Calculated properties

Q: What does r²SCAN give for the (110) surface of Li2ZnSnS4 (Pc)?
A: The γ_surf is 0.38 J/m^2.